Computed values

crystal; symmetry; system; functional; remark; length of the most stretched Al–As bond at 20% compressive strain [angstrom]; length of the most stretched Al–As bond at 22% compressive strain [angstrom]; length of the most stretched Al–As bond at 23.1% compressive strain [angstrom]; length of the most stretched Al–As bond at 24% compressive strain [angstrom]; length of the most stretched Al–As bond at 25% compressive strain [angstrom]; length of the most stretched Al–As bond at 26% compressive strain [angstrom]
cubic aluminum arsenide (AlAs); F-43m, #216; under [111] uniaxial compressive stress; r2SCAN meta-GGA; past the first instability in r2SCAN; 2.456; 2.462; 2.468; 2.473; 2.480; 2.488